NaAu2Ag2P4 in P-3m1, on the lattice of NaAu2Cu2P4
functional: LDA
remark: doubtful
density of states within about 0.2 eV of the Fermi energy: 0.411 states/eV per atom

orthorhombic Al<sub>5</sub>Nb<sub>3</sub> in No. 47
functional: PET-OMAD-S (machine-learned potential)
lowest zone-center optical phonon frequency (negative if imaginary): 141.0 1/cm